Compound, Symmetry, System, experimental value, Functional, Remark, E_vac − E_VBM [eV]
HfS2, "R-3m, No. 166", "isolated sheet, 3 layers", -, HSEsol, -, 6.97
SnSiGe2, "P-3m1, No. 164", "(10-10) surface plane, 3.6 Å film, hydrogen-capped", -, r2SCAN+SOC, -, 4.89
Ga2TeSe, -, "neutral Ga on the Te site (Ga_{Te}) in a sheet, 32-atom cell", -, HISS, doubtful, 5.41
PbS2, "Pnnm, No. 58", "(0 1 0) surface plane, 10.5 Å film", -, r²SCAN, -, 4.34
SrO2, "Immm, No. 71", "(1 1 0) surface plane, 9.1 Å film", -, r2SCAN+rVV10, -, 4.15
Rb2ReCl6, "Fm-3m, No. 225", "(1 1 1) surface plane, 11.5 Å film", -, HSE, not the ground state, 6.54
TlCdSbBr6, P312, "(11-20) surface, 3.6 Å film", -, GGA-PBEsol, -, 6.37
wolframite-type MgMoO4, -, "(0 1 0) surface plane, 17.1 Å film", -, GGA-PBEsol, -, 6.83
Sr2AgO2Br, "R-3m, No. 166", "(11-20) surface plane, 6.0 Å film", -, r²SCAN, -, 3.91
AgBS2, -, "film, in (001) orientation,, about 9 Å thick (on the ordered crystal's own axes)", -, GGA-PBEsol, -, 5.95
LiBaBi, "P63/mmc, No. 194", "(11-20) surface plane, 9.9 Å film", -, HSE, -, 3.36
roterbärite (CuPdBiSe3), -, "(0 1 0) surface plane, 7.9 Å film", -, r²SCAN, -, 5.30
HfZrS3Se, "C2/m, No. 12", "isolated sheet, 1 layer", -, LDA, -, 6.21
K2W2O7, "P21/c, No. 14", "(0 1 0) surface plane, 13.7 Å film", -, LDA, -, 5.90
NdAsO4, I41/a, "(001) surface, 5.7 Å film", -, SCAN+rVV10, -, 7.13
MgAgP, "F-43m, No. 216", "(1 1 0) surface plane, 10.7 Å film", -, rSCAN, -, 4.36
LiBeN, "P21/c, No. 14", "(0 0 1) surface plane, 9.4 Å film", -, HSE, -, 5.71
α-SnO, "P4/nmm, No. 129", "isolated sheet, 3 layers", "SnO (P4/nmm): ionisation energy = 4.65 eV (film, p-type, measured in air, photoelectron spectroscopy in air)", r²SCAN, -, 4.39
AgBSe2, -, isolated sheet, -, LDA, -, 5.56
MgCd4Se5, -, "film, in (010) orientation,, about 9 Å thick ({110} on the underlying cubic axes), with S for the outermost Se", -, GGA-PBEsol, -, 5.95
In4AlP4Sb, "Imm2, No. 44", "(0 1 0) surface plane, 8.4 Å film", -, GGA-PBEsol, -, 4.65
LuAgTe2, P-421m, "(100) surface, 6.9 Å film", -, HISS, -, 6.28
ZnTe, "P6422, No. 181", "(11-20) surface plane, 7.1 Å film", ZnTe (F-43m): ionisation energy = 5.79 eV, GGA-PBEsol, -, 4.67
K2SrCd2O4, "C2/m, No. 12", "(0 1 0) surface plane, 5.6 Å film", -, GGA-PBEsol, -, 3.90
MgAg2TiSe4, "I-4, No. 82", "(1 0 0) surface plane, 8.9 Å film", -, GGA-PBEsol, -, 5.95
Ba2CuGe2O7, "P-421m, No. 113", "(1 0 0) surface plane, 8.5 Å film", -, r²SCAN, -, 4.07
AsS2, "C2, No. 5", "isolated sheet, 1 layer", -, optB86b-vdW, -, 5.82
BaSr2O3, "Immm, No. 71", "(1 0 0) surface plane, 7.4 Å film", -, HISS, -, 4.08
SbSeCl, R-3m, "sheet, 5 layers", -, HSE06+D3, doubtful, 6.72
Na2UI6, R-3, "sheet, 2 layers", -, TASK, -, 6.12
B5PAs3Sb, "R3m, No. 160", "(11-20) surface plane, 6.8 Å film", -, r²SCAN, -, 5.38
Cu2TeSe3, "Cc, No. 9", "(0 1 0) surface plane, 17.1 Å film", -, HSE12, -, 5.43